Simulation summary

Q: What does TASK give for BaPbLu4O8 [Amm2, No. 38]?
A: The hole mass (harmonic mean over directions) is 2.057 m_e.

Task: estimate the SCAN+rVV10 result for HfZrTiS6 [R3, No. 146].
Answer: hole mass (harmonic mean over directions) 0.709 m_e